r2SCAN+rVV10 run on graphene-supported Mg_4 cluster, energetically best arrangement flat on the substrate finished: minimum Mg-Mg interatomic distance in the cluster = 3.09 Å, nearest-neighbour distance to surface C = 2.89 Å, Bader net charge on the supported cluster (positive = electron-deficient) = 1.14 e, cluster net spin magnetic moment from Hirshfeld analysis = 0.8 Bohr magnetons, adhesion energy relative to the free cluster frozen in its supported geometry (positive = bound) = 1.00 eV
rev-vdW-DF2 run on substitutional Pt at the W site 5.1 Å below the Si-terminated (112) surface of tetragonal WSi₂ (remark: this method missed its lab check on pure metals) finished: substitutional formation energy E_form (Pt supplied by solid platinum, W removed to solid tungsten) = 0.96 eV
LDA on r2SCAN+rVV10 geometries run on freestanding HfO₂ membrane with (101) faces and 8 cation layers, derived from the polar oIII polymorph (Pca2_1), c as the polar axis, 3 surface oxygen exchanged one-for-one for NH on each side per 36 Å² cell (remark: not checked against measurements; it may have no barrier to the lower form; sensitive to the arrangement of H; only metastable) finished: vacuum-level shift on going from the negatively to the positively polarised face = -1.64 eV
scalar-relativistic r2SCAN run on two-atom system of uncharged Ga and Rh in free space, b = 0 trajectory on the lowest electronic state found, as a function of relative translational energy (remark: not checked against measurements) finished: r_min at 1000 eV = 0.617 Å, r_min at 3000 eV = 0.4466 Å